Calculated properties

Calculations on nitrogen substituting for oxygen in β-Ga2O3 (space group C2/m) (charge +2, spin 1/2, on the O site with 3 Ga at a mean 1.91 Å, about C1 symmetry, nucleus: Ga with 5 O at 1.90 to 2.00 Å, 2.98 Å from the atom with the most spin) with r2SCAN on HSE06 geometries (remark: the isotropic part lacks core polarization; in a test radical the isotropic part was over 25% off the all-electron value) yield an isotropic hf interaction constant a of ⁶⁹Ga of -10.8 MHz and a b(⁶⁹Ga) (axial hf term, A∥ = a + 2b) of 1.44 MHz.

With r2SCAN on HSE06 geometries, we obtain for a vacancy on the indium sublattice in ZnGaInO4 (space group P2/m) (Ga and Zn ordered in rows, charge -2, spin 1/2, on the In site with 6 O at a mean 2.19 Å, about Cs symmetry, nucleus: Ga with 5 O at 1.87 to 2.19 Å, 3.7 Å from the atom with the most spin, mean of 2 alike) (remark: the isotropic part lacks core polarization; in a test radical the isotropic part was over 25% off the all-electron value) an isotropic hf interaction constant a of ⁶⁹Ga of -6.38 MHz and a b(⁶⁹Ga) (axial hf term, A∥ = a + 2b) of 0.32 MHz.